Calculations on ZnAlGaSe3Te (P1) with HSE06 (remark: doubtful: it includes the strain energy of another functional's geometry) yield a ΔH_mix relative to ZnAl2Se3Te (P1) and ZnGa2Se3Te (P1) of 0.935 meV atom⁻¹.